Formula & Symmetry & Case & lab value & Functional & Remark & Result \\
\hline
wurtzite MgSe & P63mc & - & MgSe (zinc blende, F-43m): band gap = 4.05 eV (300 K) & vdW-DF-cx & - & calculated largest energy gap near the Fermi level 2.646 eV; calculated electronic gap between occupied and empty levels 2.646 eV \\
MgIn$_{2}$Se$_{4}$ (magnesium indium selenide) & P$\bar{4}$2m & - & - & HSE06 & - & calculated largest energy gap near the Fermi level 2.044 eV; calculated electronic gap between occupied and empty levels 2.044 eV \\
ScNi$_{2}$AsO$_{6}$ & R3 & cadmium atom occupying a scandium lattice site, 1 of 4 replaced & - & r2SCAN0 & doubtful: the run may have ended in a false, metastable or unconverged electronic or spin state & calculated largest energy gap near the Fermi level 4.164 eV; calculated electronic gap between occupied and empty levels 0.000 eV \\
HgZn$_{5}$S$_{4}$Se$_{2}$ & P3m1 & phosphorus atom occupying a sulfur lattice site (site 1 of 4), 1 of 16 replaced & - & BLYP & - & calculated largest energy gap near the Fermi level 1.087 eV; calculated electronic gap between occupied and empty levels 0.000 eV \\
SiSSe & C2/m & gallium atom occupying a silicon lattice site, 1 of 12 replaced & - & rVV10 & - & calculated largest energy gap near the Fermi level 1.697 eV; calculated electronic gap between occupied and empty levels 0.000 eV \\
MgCd6Se6Te & R3m & neutral Cd vacancy (site 5 of 6), 42-atom cell & - & TM & - & calculated largest energy gap near the Fermi level 0.750 eV; calculated electronic gap between occupied and empty levels 0.000 eV \\
AgCu$_{2}$PS$_{4}$ & Pmn2$_{1}$ & cobalt atom occupying a phosphorus lattice site, 1 of 4 replaced & - & ωB97X & doubtful & calculated largest energy gap near the Fermi level 4.963 eV \\
juangodoyite Na2CuC2O6 & P21/c & Hg substituting for Na, 1 in 8 & - & HSE06 & doubtful & calculated largest energy gap near the Fermi level 2.692 eV \\